When layered perovskite Sr4Ti3O10 (Ruddlesden-Popper type) with Pb occupying 1 of the Sr sites in every 2 formula units (stress-free, space group P1, the ideal Ruddlesden-Popper cell's axes a ≤ b) is calculated with DFT (PBEsol) (remark: not checked against measurements; includes local shifts around the defects), the mean polar displacement of Ti along a is 0.004 Å, the mean polar displacement of Ti along b is 0.036 Å and the mean polar displacement of Ti along c is 0.007 Å.
When rutile-structured TiO2 with Ti-site co-substitution of 2 Ga and 1 W per 16-f.u. supercell (lowest arrangement found, stress-free, space group Fmm2, the ideal rutile cell's axes a ≤ b) is calculated with DFT (LDA) (remark: not checked against measurements; undoped rutile TiO2 comes out much too soft; includes local shifts around the defects), the mean polar displacement of Ti along a is 0.000 Å, the mean polar displacement of Ti along b is 0.000 Å, the mean polar displacement of Ti along c is 0.008 Å and the ionic polarization from formal charges is 2.3 μC/cm².
When BaTiO3 in the perovskite structure with 1 In and 1 F substituting for Ti and O, respectively, per 8 f.u. (lowest arrangement found, stress-free, space group P1, pseudocubic axes a ≤ b ≤ c) is calculated with DFT (LDA) (remark: not checked against measurements; includes local shifts around the defects), the mean polar displacement of Ti along a is 0.067 Å, the mean polar displacement of Ti along b is 0.097 Å and the mean polar displacement of Ti along c is 0.056 Å.
We ran DFT (PBEsol) on (Mg, Nb) co-doped CaTiO3 perovskite (1 Mg and 2 Nb on Ti sites per 8 f.u.) (lowest arrangement found, stress-free, space group P1, pseudocubic axes a ≤ b ≤ c) (remark: not checked against measurements; includes local shifts around the defects) and found that its mean polar displacement of Ti along a is 0.028 Å, its mean polar displacement of Ti along b is 0.009 Å and its mean polar displacement of Ti along c is 0.046 Å.